Task: estimate the r2SCAN result for an In atom (bonded to 6 O; to 5 O without the defect; 2.81 Å from the defect) at interstitial H (charge -1; as a hydroxyl; nearest metals In at 2.5 Å, In at 2.5 Å, In at 2.8 Å, Zn at 2.8 Å and In at 3.0 Å) in amorphous InGaZnO4 (cooled at 270 K/ps) (remark: such values missed their lab check, which had only other elements; a learned potential made the glass; metals trap two of the electrons, and in HSE06 such forms are almost never as stable as charge +1).
Answer: quadrupole coupling C_Q of ¹¹⁵In 205 MHz and field-gradient asymmetry η 0.40